crystal	symmetry	system	method	result
cubic KBaTi2O6	Fm-3m, cubic	-	PET-OMat-S (machine-learned potential)	lowest ω_opt(Γ) (< 0 if imaginary) -183.6 cm-1
cubic NbTa2Mo	F-43m, cubic	using the NbW2Mo cell parameters	DFT-r2SCAN	electron-phonon coupling constant λ 0.635; electron mean free path (EMFP) at 300 K 6.189 nm